| formula | system | functional | remark | result |
|---|---|---|---|---|
| P42/nmc tetragonal Hf0.5Zr0.5O2, Ca on 3.12% of cation sites, compensating O vacancies on 1.56% of O sites | epitaxially strained to the (001) plane of the polar phase at -3% biaxial strain, in its own lowest-energy orientation, single Zr16Hf15CaO63 SQS | HSE06 on r2SCAN+rVV10 geometries | not checked against measurements | calculated electronic band gap (counting any defect levels) 5.50 eV |
| scandium-doped wurtzite AlN (8.33% of cation sites) | (0001) growth plane, -2% biaxial strain, disorder represented by a single quasi-random Al44Sc4N48 supercell | HSE06 on r2SCAN+rVV10 geometries | this method missed its lab check | calculated electronic band gap (counting any defect levels) 5.83 eV |
| Pca2_1 HfO2:Al with 6.25% Al on the cation sublattice and 1.56% compensating plus 1.56% uncompensated V_O on the O sublattice | fully relaxed, one Hf30Al2O62 SQS, lowest unconstrained polarization switching pathway found for 32 f.u. | HSE06 on r2SCAN+rVV10 geometries | the saddle is unconfirmed | calculated electronic band gap (at the transition state) 2.35 eV |
| antipolar Pbca-ZrO2 with 6.25% of the host cations replaced by scandium and 1.56% of the oxygen sites left vacant to compensate | epitaxially strained to the (001) plane of the polar phase at +3% biaxial strain, in its own lowest-energy orientation, single Zr30Sc2O63 SQS | DFT (LDA) | not checked against measurements | calculated electronic band gap (counting any defect levels) 3.39 eV |
| P42/nmc tetragonal HfO2, Mn on 6.25% of cation sites, compensating O vacancies on 3.12% of O sites | zero pressure, one Hf30Mn2O62 SQS | HSE06 on r2SCAN+rVV10 geometries | not checked against measurements; the tetragonal cell is distorted, and is tetragonal only on average | calculated electronic band gap (counting any defect levels) 4.65 eV |
| polar orthorhombic (Pca21) ZrO2 with V on 12.5% of the cation sites and compensating vacancies on 3.12% of the cation sites | stress-free, one quasi-random Zr27V4O64 cell, lowest unconstrained path found for polarization reversal in 32 formula units | HSE06 on r2SCAN+rVV10 geometries | - | calculated electronic band gap (at the transition state) 3.17 eV |
| P21/c HfO2 with 12.5% of the cations replaced by Y and 12.5% by Ta | zero pressure, one Hf24Y4Ta4O64 SQS | HSE06 on r2SCAN+rVV10 geometries | not checked against measurements | calculated electronic band gap (counting any defect levels) 5.02 eV |
| polar o-HfO2 with 9.38% of the cations replaced by Ca and 4.69% of the O sites left vacant as compensation | zero pressure, one Hf29Ca3O61 SQS | HSE06 on r2SCAN+rVV10 geometries | not checked against measurements; the polar phase is strongly distorted; a more distorted form of the stress-free polar phase is lower | calculated electronic band gap (counting any defect levels) 5.58 eV |
| polar orthorhombic (Pca21) HfO2 with Ba on 6.25% of the cation sites and compensating vacancies on 3.12% of the O sites | stress-free, one quasi-random Hf30Ba2O62 cell | DFT (LDA) | not checked against measurements | calculated electronic band gap (counting any defect levels) 3.78 eV |
| (Ga + Cl)-doped rutile TiO2 (8-f.u. cell, 1 Ti replaced with Ga, 1 O replaced with Cl) | most stable configuration found, cell and ions fully relaxed, Cm symmetry | DD-PBE0 on r2SCAN+rVV10 geometries | not checked against measurements | calculated electronic band gap 3.49 eV |
| the 180° domain wall on (10-10) in wurtzite ZnO | the zigzag inversion boundary IDB*, at +4% biaxial strain across the polar axis | r2SCAN+rVV10 | not checked against measurements; small changes of the gap are unreliable | calculated electronic band gap (of a single domain, on the supercell's k-mesh) 1.24 eV; calculated electronic band gap (with the walls, on the supercell's k-mesh) 1.23 eV; valence-band offset relative to a single domain 0.02 eV; ΔE_CBM (vs. single domain) 0.01 eV |
| R3c-LiTaO3, 180° wall on (11-20) | Y domain wall, εxx = εyy = -3% with z along the polar axis | HSE06 on r2SCAN+rVV10 geometries | not checked against measurements | calculated electronic band gap (of a single domain, on the supercell's k-mesh) 5.52 eV; calculated electronic band gap (with the walls, on the supercell's k-mesh) 5.15 eV; valence-band offset relative to a single domain 0.06 eV; ΔE_CBM (vs. single domain) -0.32 eV |
| (Ca, Ti) co-doped layered hexagonal AlN with 8.33% Ca and 8.33% Ti on the cation sites, layers held flat | zero pressure, one Al40Ca4Ti4N48 SQS | DFT-PBEsol | the same calculation in HSE06 missed its lab check | calculated electronic band gap (counting any defect levels) 1.21 eV |
| Ce-doped polar orthorhombic ZrO2 (Pca2₁) with Ce on 3.12% of cation sites | σ = 0, Zr31CeO64 SQS (one configuration), homogeneous P reversal through Pbcm, O anions traversing the metal planes | HSE06 on r2SCAN+rVV10 geometries | - | calculated electronic band gap (at the transition state) 4.06 eV |
| Na and Sc co-doped wurtzite ZnO (4.17% and 4.17% of cation sites, respectively) | zero pressure, one Zn44Na2Sc2O48 SQS | HSE06 on r2SCAN+rVV10 geometries | this method missed its lab check | calculated electronic band gap (counting any defect levels) 2.67 eV |
| Sc,F-codoped t-HfO2 (P42/nmc) with 3.12% Sc on the cation sublattice and 1.56% F on the anion sublattice | zero pressure, one Hf31ScO63F SQS | DFT-r2SCAN | not checked against measurements; the tetragonal cell has distorted in this method | calculated electronic band gap (counting any defect levels) 5.05 eV |
| perovskite-structured SrHfO3 | epitaxial (001) film, in-plane biaxial strain of +3%, orthorhombic Pnma | HSE06 on r2SCAN+rVV10 geometries | not checked against measurements | calculated electronic band gap 5.56 eV |
| wurtzite Al0.67Sc0.33N with B on 8.33% of the cation sites | (0001) film at 0% biaxial strain, one quasi-random Al28Sc16B4N48 cell | DFT-r2SCAN | the same calculation in HSE06 missed its lab check | calculated electronic band gap (counting any defect levels) 2.79 eV |
| P42/nmc tetragonal HfO2, Sc on 6.25% of cation sites, compensating O vacancies on 1.56% of O sites | epitaxially strained to the (111) plane of the polar phase at +3% biaxial strain, in its own lowest-energy orientation, single Hf30Sc2O63 SQS | DFT (LDA) | not checked against measurements; the tetragonal cell is distorted, and is tetragonal only on average | calculated electronic band gap (counting any defect levels) 3.97 eV |
| r-TiO2 (rutile phase) | (100) film strained 50% of the way to the lattice of MoO2, space group Pnnm | DFT (LDA) | not checked against measurements | calculated electronic band gap 1.95 eV |
| Zr:HfO2 in the monoclinic P21/c structure at 75% cation substitution, the dopants filling consecutive adjacent cation planes normal to the polar phase's c axis | σ = 0, Zr24Hf8O64 supercell | DFT-r2SCAN | - | calculated electronic band gap (counting any defect levels) 4.22 eV |
| defect-pyrochlore-type PbZrO3 | stress-free, space group Ima2 | HSE06 on r2SCAN+rVV10 geometries | not checked against measurements; the defect-pyrochlore cell's phonons weren't tested | calculated electronic band gap 3.19 eV |
| wurtzite AlN with Lu on 16.7% of the cation sites | (0001) film at +1% biaxial strain, one quasi-random Al40Lu8N48 cell | HSE06 on r2SCAN+rVV10 geometries | this method missed its lab check | calculated electronic band gap (counting any defect levels) 4.78 eV |
| monoclinic HfO2 (P21/c) | pinned to the (011) surface mesh of the polar phase at -3% biaxial strain, own lowest-energy film orientation | r2SCAN+rVV10 | not checked against measurements | calculated electronic band gap 4.79 eV |
| Ti-doped polar orthorhombic Hf0.5Zr0.5O2 (Pca2₁) with Ti on 6.25% of cation sites | epitaxially strained to the (001) plane of the polar phase at +3% biaxial strain, in its own lowest-energy orientation, single Hf15Zr15Ti2O64 SQS | DFT-PBEsol | not checked against measurements | calculated electronic band gap (counting any defect levels) 3.14 eV |
| tetragonal (P42/nmc) Hf0.5Zr0.5O2 with Ti on 6.25% of the cation sites | stress-free, one quasi-random Hf15Zr15Ti2O64 cell | HSE06 on r2SCAN+rVV10 geometries | not checked against measurements | calculated electronic band gap (counting any defect levels) 5.15 eV |
| tetragonal perovskite PbTiO3 | - | r2SCAN+rVV10 | this method missed its lab check; functionals give different forms of the perovskite cell | calculated electronic band gap 2.06 eV |
| 180° domain wall on (010) in polar orthorhombic (Pca21) ZrO2 | +1% biaxial strain ⊥ polar axis, tetragonal motif kept, polar layers shifted half a cell | r2SCAN+rVV10 | not checked against measurements | calculated electronic band gap (of a single domain, on the supercell's k-mesh) 4.39 eV; calculated electronic band gap (with the walls, on the supercell's k-mesh) 4.40 eV; valence-band offset relative to a single domain 0.02 eV; ΔE_CBM (vs. single domain) 0.03 eV |
| Zr-doped polar orthorhombic HfO2 (Pca2₁) with Zr on 25% of cation sites | at zero stress, one Hf24Zr8O64 SQS realization, spatially uniform switching, roles of polar and spacer layers exchanged | HSE06 on r2SCAN+rVV10 geometries | another path to the same state is lower | calculated electronic band gap (at the transition state) 6.46 eV |
| vacancy-compensated Hf-doped rocksalt Al0.75Sc0.25N (Hf on 6.25% and vacancies on 2.08% of all cation sites) | zero pressure, one Al32Sc12Hf3N48 SQS | r2SCAN+rVV10 | the same calculation in HSE06 missed its lab check | calculated electronic band gap (counting any defect levels) 1.54 eV |
| tetragonal ZrO2:Ga,V (P42/nmc, 6.25% Ga and 6.25% V relative to all cations) | zero pressure, one Zr28Ga2V2O64 SQS | DFT-HSE06 | not checked against measurements; the tetragonal cell is distorted, and is tetragonal only on average | calculated electronic band gap (counting any defect levels) 4.26 eV |
| perovskite-type CaTiO3 in which tantalum replaces 1 of the titanium atoms and nitrogen replaces 1 of the oxygen atoms in 8 formula units | lowest-energy config. found, stress σ = 0, s.g. P1 | HSE06 on r2SCAN+rVV10 geometries | not checked against measurements | calculated electronic band gap 3.32 eV |